Calculated properties

crystal	space group	system	theory	remark	result
orthorhombic Sb₂Se₃	Pnma, #62	molybdenum interstitial defect	r2SCAN+rVV10 with HSE06 band edges	a lower state may be missing; a charge may not be stable	highest thermodynamically stable charge state 6 e; minimum stable charge state -4 e
ferroelectric SrBi₂Ta₂O₉	-	gallium-for-strontium substitution	DFT-HSE06	this method missed its lab check	highest thermodynamically stable charge state 1 e; minimum stable charge state -1 e
α-quartz GeO₂	-	palladium-for-germanium substitution	DFT-HSE06	a further charge may be stable	highest thermodynamically stable charge state 3 e; minimum stable charge state -2 e
tausonite (SrTiO₃)	-	rhodium-for-strontium substitution	DD-RSH-CAM	-	highest thermodynamically stable charge state 3 e; minimum stable charge state -1 e
3R-MoS₂	-	barium-for-molybdenum substitution	DD-RSH-CAM	a further charge may be stable	highest thermodynamically stable charge state 0.00 e
CdTe	-	barium-for-cadmium substitution	DD-RSH-CAM	a charge may not be stable; a further charge may be stable	highest thermodynamically stable charge state 2 e; minimum stable charge state 0.00 e
InAl₃P₄	P4̄3m, #215	hafnium-for-indium substitution, an ordered alloy	DD-RSH-CAM	a further charge may be stable; this method missed its lab check	highest thermodynamically stable charge state 1 e; minimum stable charge state 0.00 e
α-As₂Te₃	-	ruthenium interstitial defect	DFT-HSE06	a lower state may be missing; a further charge may be stable; this method missed its lab check	highest thermodynamically stable charge state 2 e; minimum stable charge state 0.00 e
luzonite Ga3AlAs4	P-43m	Sb on Ga's site, an ordered alloy	DD-RSH-CAM	-	highest thermodynamically stable charge state 2 e
cristobalite-like GeSe2	I-42d	interstitial Mn	DD-RSH-CAM	a lower state may be missing; a further charge may be stable; this method missed its lab check	highest thermodynamically stable charge state 2 e; minimum stable charge state -2 e
MgAl₂O₄ spinel	-	cadmium-for-aluminum substitution	DFT-HSE06	a lower state may be missing; a further charge may be stable; not checked against measurements	highest thermodynamically stable charge state 1 e; minimum stable charge state -1 e
ceria (CeO2)	Fm-3m	interstitial Pd	DD-RSH-CAM	a lower state may be missing; a further charge may be stable; this method missed its lab check	highest thermodynamically stable charge state 4 e; minimum stable charge state -1 e